Calculated properties

## Σ = 13 (431)[1̄11] symmetrical tilt grain boundary decorated with manganese in face-centred cubic Cu, sitting substitutionally on Cu positions, solute excess counted as 1.02 solute atoms per nm²
PBEsol + Landauer transport results
remark: the same calculation in r2SCAN missed its lab check on pure metals' clean boundaries; the functionals differ widely on the added resistance; what a magnetic solute adds depends strongly on the functional; may not be converged
ΔγGB (specific resistance change from the clean GB): 0.029 fΩ m²
RA: 0.170 fΩ m²
mean reflection coefficient for electrons: 16.4 %
area-normalised Landauer conductance, G/A: 0.9675 ×10¹⁵ S/m²

## Cl at the Σ5 (210)[001] symmetric tilt grain boundary in fcc Ir, substituting for Ir, 1.21 solute atoms per nm²
r²SCAN + Landauer transport results
remark: this method missed its lab check on pure metals' clean boundaries; may not be converged
ΔγGB (specific resistance change from the clean GB): 0.046 fΩ m²
RA: 0.504 fΩ m²
mean reflection coefficient for electrons: 50.8 %
area-normalised Landauer conductance, G/A: 1.009 ×10¹⁵ S/m²

## B at the Σ3(110) twist GB in bcc Mo, interstitial solute, areal density 2.37 nm⁻²
r²SCAN + Landauer transport results
remark: this method missed its lab check on pure metals' clean boundaries; may not be converged
ΔγGB (specific resistance change from the clean GB): 0.065 fΩ m²
RA: 0.825 fΩ m²
mean reflection coefficient for electrons: 48.8 %
area-normalised Landauer conductance, G/A: 0.5919 ×10¹⁵ S/m²

## S substituting for Ni at the Σ9 (221)[1-10] symmetric tilt grain boundary in CsCl-type NiAl, 1.35 solute atoms per nm²
LAK + Landauer transport results
remark: the same calculation in r2SCAN missed its lab check on pure metals' clean boundaries; a lower structure may exist; may not be converged
ΔγGB (specific resistance change from the clean GB): 0.1 fΩ m²
RA: 1.28 fΩ m²
mean reflection coefficient for electrons: 57.5 %
area-normalised Landauer conductance, G/A: 0.4497 ×10¹⁵ S/m²

## RuAl (CsCl-type) Σ7(321)[1̄11] STGB with Si substituted for Ru, 3.0 solute atoms/nm²
r²SCAN + Landauer transport results
remark: this method missed its lab check on pure metals' clean boundaries; the solute changed the boundary's structure; may not be converged
ΔγGB (specific resistance change from the clean GB): 0.66 fΩ m²
RA: 1.78 fΩ m²
mean reflection coefficient for electrons: 70.8 %
area-normalised Landauer conductance, G/A: 0.3990 ×10¹⁵ S/m²

## Si at the hcp Ru Σ7(0001) twist boundary, sitting substitutionally on Ru positions, solute excess counted as 2.26 solute atoms per nm²
LAK + Landauer transport results
remark: the same calculation in r2SCAN missed its lab check on pure metals' clean boundaries; the solute changed the boundary's structure; may not be converged
ΔγGB (specific resistance change from the clean GB): 0.029 fΩ m²
RA: 0.662 fΩ m²
mean reflection coefficient for electrons: 52.9 %
area-normalised Landauer conductance, G/A: 0.7983 ×10¹⁵ S/m²

## titanium on the Al sublattice at the Σ5 (210)[001] symmetric tilt grain boundary in L1₂-ordered Al₃Sc, 0.89 solute atoms/nm²
PBEsol + Landauer transport results
remark: the same calculation in r2SCAN missed its lab check on pure metals' clean boundaries; what a magnetic solute adds depends strongly on the functional; the functionals differ on the solute's moment; may not be converged; its magnetic state is unsure
ΔγGB (specific resistance change from the clean GB): 0.48 fΩ m²
RA: 1.96 fΩ m²
mean reflection coefficient for electrons: 53.2 %
area-normalised Landauer conductance, G/A: 0.2708 ×10¹⁵ S/m²

## Cl at the Σ7 (321) symmetric tilt boundary with a [1̄11] tilt axis in fcc rhodium, sitting substitutionally on Rh positions, solute excess counted as 3.7 solute atoms per nm²
r²SCAN + Landauer transport results
remark: this method missed its lab check on pure metals' clean boundaries; the solute changed the boundary's structure; may not be converged
ΔγGB (specific resistance change from the clean GB): 0.034 fΩ m²
RA: 0.537 fΩ m²
mean reflection coefficient for electrons: 55.4 %
area-normalised Landauer conductance, G/A: 1.031 ×10¹⁵ S/m²

## O at the Σ3 (111)[1-10] symmetric tilt grain boundary in bcc W, interstitial, 2.87 solute atoms per nm²
r²SCAN + Landauer transport results
remark: this method missed its lab check on pure metals' clean boundaries; the functionals differ widely on the added resistance; may not be converged
ΔγGB (specific resistance change from the clean GB): -0.19 fΩ m²
RA: 1.28 fΩ m²
mean reflection coefficient for electrons: 51.9 %
area-normalised Landauer conductance, G/A: 0.4064 ×10¹⁵ S/m²

## B-for-Si substitution at the (110) twin boundary of MnP-structure NiSi, 2.94 solute atoms/nm²
r²SCAN + Landauer transport results
remark: this method missed its lab check on pure metals' clean boundaries; may not be converged
ΔγGB (specific resistance change from the clean GB): 0.1 fΩ m²
RA: 1.27 fΩ m²
mean reflection coefficient for electrons: 43.4 %
area-normalised Landauer conductance, G/A: 0.3424 ×10¹⁵ S/m²

## substitutional Ni on Si sites at the Σ11 (113)[11̄0] STGB in fluorite CoSi₂, 1.07 solute atoms/nm²
PBEsol + Landauer transport results
remark: the same calculation in r2SCAN missed its lab check on pure metals' clean boundaries; may not be converged
ΔγGB (specific resistance change from the clean GB): -0.28 fΩ m²
RA: 1.59 fΩ m²
mean reflection coefficient for electrons: 56.4 %
area-normalised Landauer conductance, G/A: 0.3537 ×10¹⁵ S/m²

## Cu at the Σ7 (321) symmetric tilt boundary with a [1̄11] tilt axis in fcc aluminum, sitting substitutionally on Al positions, solute excess counted as 0.84 solute atoms per nm²
PBEsol + Landauer transport results
remark: the same calculation in r2SCAN missed its lab check on pure metals' clean boundaries; may not be converged
ΔγGB (specific resistance change from the clean GB): 0.008 fΩ m²
RA: 0.333 fΩ m²
mean reflection coefficient for electrons: 33.0 %
area-normalised Landauer conductance, G/A: 0.9903 ×10¹⁵ S/m²

## interstitial C at the asymmetric 31° grain boundary (-5 -3 4)/(-3 2 1) in θ-CuAl2, site ranked 1 of 95 from the most stable by a learned potential, 0.91 solute atoms per nm²
PBEsol + Landauer transport results
remark: the same calculation in r2SCAN missed its lab check on pure metals' clean boundaries
ΔγGB (specific resistance change from the clean GB): 0.104 fΩ m²
RA: 1.04 fΩ m²
average reflection probability R for electrons incident from the (5̄ 3̄ 4) grain: 51.1 %
average reflection probability R for electrons incident from the (3̄ 2 1) grain: 49.6 %
area-normalised Landauer conductance, G/A: 0.4862 ×10¹⁵ S/m²

## W replacing Ti at the (113) twin boundary of C54-type TiSi₂, 2.79 solutes/nm², a < b < c setting
LAK + Landauer transport results
remark: the same calculation in r2SCAN missed its lab check on pure metals' clean boundaries; the solute hardly binds there; the solute's site lies off the boundary plane; may not be converged
ΔγGB (specific resistance change from the clean GB): 0.37 fΩ m²
RA: 2.03 fΩ m²
mean reflection coefficient for electrons: 55.1 %
area-normalised Landauer conductance, G/A: 0.2712 ×10¹⁵ S/m²